The reaction Ga(CH3)3(g) + NH2* → NH(Ga(CH3)2)* + CH4(g) (exchange with a surface group; the two bonds swap partners) at a surface In atom on otherwise clean InN(10-10) surface (neighbouring N site occupied by H, cell area 1.61 nm²) was studied in r2SCAN+rVV10 (remark: the surface rearranged as it relaxed), where its Ga-N distance at the transition state (a bond that the reaction forms) equals 1.96 Å, its C-H distance at the transition state (a bond that the reaction forms) equals 1.41 Å, its Ga-C distance at the transition state (a bond that the reaction breaks) equals 2.29 Å, its N-H distance at the transition state (a bond that the reaction breaks) equals 1.35 Å and its lower bound on the transition state's imaginary frequency equals 1469 cm-1.

The reaction N-GaMe2* + NH2 → N-GaMe(NH2)* + Me (ligand's substitution by a radical; following N-H* + GaMe3 → N-GaMe2* + CH4; the grafted Ga is bonded to one N and one NH2 of the surface) on GaN(10-10) with NH$_{2}$ on every surface Ga and H on every surface N, one per atom (0.99 nm² surface cell) was studied in r2SCAN+rVV10, where its Ga-N distance at the transition state (a bond that the reaction forms) equals 1.97 Å, its Ga-C distance at the transition state (a bond that the reaction breaks) equals 2.74 Å and its lower bound on the transition state's imaginary frequency equals 173 cm-1.